First-principles data

Q: What does transition-state theory on r2SCAN+rVV10 (no better than guessing on published processes) give for the initial uptake of (2,4-dimethylpentadienyl)(ethylcyclopentadienyl)ruthenium after the inhibitor acetic acid (100 Pa; a full layer wherever it stays) on adsorbate-free TiN(100) versus a-Si₃N₄ with coverages of 4.3 NH₂ nm⁻² and 4.3 NH nm⁻² (precursor pressure at the surface 10 Pa) (remark: this method missed its lab check on sticking probabilities; first steps on ideal surfaces, not a film's selectivity; one patch of a glass that a learned potential made; the slab has a lower form; this approach missed its lab check on selectivity; uptake on Si3N4 is rough; uptake on TiN(100) may be too low)?
A: The log₁₀ of the uptake selectivity ratio, TiN(100) over Si₃N₄, at 150 °C is -36.8, the log₁₀ of the uptake selectivity ratio, TiN(100) over Si₃N₄, at 250 °C is -29.9 and the log₁₀ of the uptake selectivity ratio, TiN(100) over Si₃N₄, at 350 °C is -25.2.